We ran HISS on Zn substituting for Ni in Ir2CoNi [I4/mmm] (1 in 8) (remark: doubtful) and found that its net spin moment of the cell is 43.03 μB.

We ran HSE12s on Mn incorporated on the Cr sublattice in ScCrO$_{4}$ [Cmcm] (1 out of 6) and found that its net spin moment of the cell is 7 μB and its largest spin moment on one atom is 1.758 μB.